Computed values

[LAK on r²SCAN geometries] amorphous Ga-Zn-O with Ga:Zn = 1:1, Zn atom (neighbours O at 1.91, 1.96 and 1.97 Å; nearest metal Zn at 2.85 Å; 2.38 Å from the defect) at an O vacancy holding one H (charge 0; as H on metal; the missing O was bonded to 1 Ga and 3 Zn; nearest metals Ga at 1.9 Å, Zn at 2.4 Å, Zn at 2.6 Å, Ga at 2.8 Å and Zn at 2.9 Å) (remark: not checked against measurements; a learned potential made the glass; the isotropic part lacks core polarization; this form is never the stable one in HSE06): isotropic value of the ⁶⁷Zn hyperfine A tensor = 131 MHz, principal ⁶⁷Zn hyperfine coupling constant of smallest magnitude = 121 MHz, principal ⁶⁷Zn HFCC (middle in magnitude) = 124 MHz, ⁶⁷Zn hyperfine tensor eigenvalue of greatest magnitude = 147 MHz